Simulation summary

1. NaGe3SbTe5 in R3m: r2SCAN+rVV10 atomic volume 28 Å³ per atom
2. YMn2O5 in Pbam: r2SCAN+U K<sub>0</sub> 175 GPa